Calculated properties

orthorhombic Ca$_6$Ga$_5$ intermetallic (Immm) by r2SCAN meta-GGA → wavelength of the dip in R(λ) 530 nm, minimum reflectance of the dip 47 %
tetragonal YPtGa$_3$ intermetallic (I4mm) by r2SCAN meta-GGA → Y 4d partial density of states at the Fermi level per eV per Y atom 0.64, Pt 5d partial density of states at the Fermi level per eV per Pt atom 0.20, Ga 4s partial density of states at the Fermi level per eV per Ga atom 0.041, Ga 4p partial density of states at the Fermi level per eV per Ga atom 0.27
TiMnRh6 (P4/mmm) by r2SCAN meta-GGA → main component V$_{zz}$ of the EFG tensor at Ti -0.42 ×10²¹ V/m², EFG asymmetry parameter η at the Ti site 0.00, abs(C$_Q$) for Ti 2.49 MHz, highest nuclear quadrupole resonance frequency of titanium 0.533 MHz, main component V$_{zz}$ of the EFG tensor at Mn 0.55 ×10²¹ V/m², EFG asymmetry parameter η at the Mn site 0.00
triclinic La$_3$NiS$_7$Si (P1) by r²SCAN shifted to the HSE06 gap → refractive index at 589 nm for light polarized at 56° to b 2.53, n (λ = 589 nm, E at 31° to c) 2.55, refractive index for 589 nm light polarised at an angle of 16° to the a-axis 2.70
hexagonal vanadium molybdenum silicide (VMoSi) (P$\bar{6}$2m) by r2SCAN meta-GGA → main component V$_{zz}$ of the EFG tensor at V -2.41 ×10²¹ V/m², EFG asymmetry parameter η at the V site 0.53, abs(C$_Q$) for V 3.03 MHz, highest nuclear quadrupole resonance frequency of vanadium 0.631 MHz, main component V$_{zz}$ of the EFG tensor at Mo 6.47 ×10²¹ V/m², EFG asymmetry parameter η at the Mo site 0.12
Tl3AsS3 (R3m) by r²SCAN+rVV10 → B/G ratio 2.66, longitudinal sound velocity 2.35 km/s, shear-wave speed c$_s$ 1.18 km/s, Debye sound velocity v$_D$ 1.32 km/s, characteristic Debye temperature Θ 132 K, minimal lattice thermal conductivity (k$_{min}$) 0.29 W/m-K
tetragonal Ca$_3$MgPd$_4$ intermetallic (P4/mmm) by r2SCAN meta-GGA → width of the hyperbolic frequency range 0.00 eV, mean imaginary part of the interband dielectric function from 800 to 2500 nm 32
hexagonal SrRh$_2$Zn$_3$ intermetallic (P6/mmm) by r2SCAN meta-GGA → shortest Rh–Zn bond length 2.55 Å, shortest Sr–Rh bond length 3.23 Å